DFT results

Q: What does RPA@PBEsol//r²SCAN+rVV10 give for the reaction HCl(g) → HCl(surface, split or whole) on rearranged configuration of a-SiO2 with surface OH after HCl adsorption at 4.1 molecules/nm² (1.45 nm² surface cell) (remark: not checked against measurements; a rebuilt layer, which a real surface needn't reach; one patch of a glass that a learned potential made)?
A: The average reaction energy from zero to this coverage is -0.32 eV.